Task: estimate the TPSS result for GeSi9 (R3m).
Answer: average electron effective mass 0.26 m_0

Q: What does r2SCAN give for Cd₄Zn₂MgO₇ (Imm2, no. 44)?
A: The average electron effective mass is 0.14 m_0.

Task: estimate the r2SCAN+rVV10 result for Pt₃S₄TeSe (Cm, no. 8) (remark: doubtful: the gap is so narrow that the bands may be inverted).
Answer: average electron effective mass 0.31 m_0

Task: estimate the PBEsol result for ordered LiBeP₀.₅As₀.₅ (P4mm, no. 99).
Answer: average electron effective mass 0.31 m_0

Task: estimate the N12 result for TaK₂SCl₅ (I4mm, no. 107) (remark: doubtful).
Answer: average electron effective mass 1.64 m_0

Q: What does WC give for ordered Cd₀.₂Mg₀.₄Zn₀.₄S₀.₄Te₀.₆ (Cm, no. 8)?
A: The average electron effective mass is 0.13 m_0.

Q: What does r2SCAN+D3(BJ) give for K2TiTeO6 (Fm-3m)?
A: The average electron effective mass is 0.44 m_0.

Task: estimate the PBEsol result for LiFrS (Cmcm, no. 63).
Answer: average electron effective mass 0.30 m_0